According to PBE0-D3(BJ)//ωB97X-D3(BJ), gaseous ZrEtCl⁻ (doublet, anion of: chloro(ethyl)zirconium) has a ΔE$_{elec}$ (quartet − doublet) of 0.06 eV.

According to r2SCAN-D4//ωB97X-D3(BJ), gaseous IrOCl⁻ (doublet, anion of: chlorooxoiridium) (remark: a ground state's spin is unsure) has a ΔE$_{elec}$ (quartet − doublet) of 0.10 eV.

According to r2SCAN-D4//ωB97X-D3(BJ), gaseous Ti(NMe2)(OH)⁻ (doublet, anion of: (dimethylamido)(hydroxo)titanium) has a ΔE$_{elec}$ (quartet − doublet) of 0.21 eV.

According to PBE0-D3(BJ)//ωB97X-D3(BJ), gaseous RuCl3Br⁺ (doublet, cation of: bromotrichlororuthenium) has a ΔE$_{elec}$ (quartet − doublet) of 0.22 eV.

According to ωB97M-V//ωB97X-D3(BJ), gaseous Mo(CO)(PF3)⁻ (doublet, anion of: carbonyl(trifluorophosphine)molybdenum) has a ΔE$_{elec}$ (quartet − doublet) of 0.23 eV.

According to PBE0-D3(BJ)//ωB97X-D3(BJ), gaseous WCpH⁻ (doublet, anion of: (cyclopentadienyl)hydridotungsten) has a ΔE$_{elec}$ (quartet − doublet) of 0.17 eV.

At the PBE0-D3(BJ)//ωB97X-D3(BJ) level, gaseous RuF3Cl⁺ (doublet, cation of: chlorotrifluororuthenium) (remark: a ground state's spin is unsure) shows a ΔE$_{elec}$ (quartet − doublet) of 0.08 eV.

At the B2GP-PLYP-D3(BJ)//ωB97X-D3(BJ) level, gaseous MoCl2(CO)3⁺ (doublet, cation of: tricarbonyldichloromolybdenum) shows a ΔE$_{elec}$ (quartet − doublet) of 0.51 eV.